According to AMSET without the carriers' screening of phonons (r²SCAN's bands fitted to HSE06's, with spin-orbit coupling), MgTe (R-3m) (temperature: 900, bands: hse06, carriers: electrons, doping: 19) has a Seebeck coefficient calculated with AMSET at 900 K and an electron concentration of 10¹⁹ cm⁻³ of -444 μV K⁻¹, a (S²σ)_max (n-type, T = 900 K, AMSET) of 14.0 μW/(cm K²), an AMSET-calculated best-axis power factor (PF) at 900 K, maximized over electron concentration of 20.0 μW/(cm K²), a thermoelectric power factor (PF) anisotropy ratio, best/worst axis, with electron doping optimised for the best axis (AMSET, T = 900 K) of 8.7 and a maximum figure of merit zT under electron doping at 900 K using an assumed lattice thermal conductivity of 0.81.